hybrid DFT (HSE06) predicts that monoclinic VFe2Br8 [C2/m] has a computed bandgap of 1.97 eV. hybrid DFT (HSE06) predicts that monoclinic Y3LaS6 [P21/m] has a computed bandgap of 1.88 eV. r2SCAN+U predicts that Cs3NpBr6 [P21/c] has a computed bandgap of 2.86 eV. DFT (r2SCAN) gives tetragonal Ga2CuRh4Fe [P4/mmm] a computed bandgap of 0.00 eV. hybrid DFT (HSE06) predicts that rhombohedral ScAgSeS [R3m] has a computed bandgap of 1.94 eV. DFT (r2SCAN) predicts that orthorhombic PtErSi [Pnma] (remark: 4f levels left out) has a computed bandgap of 0.00 eV. hybrid DFT (HSE06) predicts that monoclinic Au3Pd9La [C2/m] has a computed bandgap of 0.00 eV. hybrid DFT (HSE06) predicts that triclinic ZrAg2Se3 [P1] has a computed bandgap of 1.44 eV. hybrid DFT (HSE06) predicts that triclinic C11H7O3Re [P-1] has a computed bandgap of 4.61 eV. r2SCAN+rVV10 predicts that Ta3TeBr4Cl3 [P3m1] has a computed bandgap of 0.96 eV. DFT (r2SCAN) predicts that tetragonal Au4Pd5V [P4/mmm] has a computed bandgap of 0.00 eV. hybrid DFT (HSE06) predicts that triclinic Ag2BaGeSeS3 [P1] has a computed bandgap of 1.46 eV.